bare Mo(110) vs. a-SiO₂ (4.1 OH/nm²), initial uptake of tetrakis(dimethylamido)molybdenum after the inhibitor (dimethylamino)trimethylsilane (100 Pa; a layer with a one-molecule gap in each cell wherever it stays), precursor partial pressure 10 Pa by transition-state theory on r2SCAN+rVV10 (no better than guessing on published processes) (remark: this method missed its lab check on sticking probabilities; first steps on ideal surfaces, not a film's selectivity; one patch of a glass that a learned potential made; the slab has a lower form; this approach missed its lab check on selectivity; uptake on Mo(110) may be too high; uptake on SiO2 is rough) => log10 of the uptake rate on Mo(110) over that on SiO2 (150 °C) 13.0, log10 of the uptake rate on Mo(110) over that on SiO2 (250 °C) 12.2